First-principles data

| Crystal | System | Functional | Result |
|---|---|---|---|
| the second transition state in the aqueous cleavage of the Si-Ge bond of Si(OH)3-Ge(GeH3)3 (a cluster model of SiGe) by F⁻ | 3 further explicit waters, etchant at 1 mol/L, associative path; at this point: Si-Ge breaks | B3LYP-D4/C-PCM | Si-Ge distance (bond to the leaving group) 2.855 Å; magnitude of the imaginary frequency 66 cm-1 |
| earliest intermediate in F⁻ cleavage of Si–Ge in the SiGe model cluster Si(OH)3–Ge(SiH3)3 (aqueous) | 3 further explicit waters, etchant at 1 mol/L, associative path; at this point: adduct | B3LYP-D4/C-PCM | Si-Ge distance (bond to the leaving group) 2.407 Å; Si-F distance (new bond) 1.821 Å; angle between the new bond and the bond to the leaving group 86 degrees |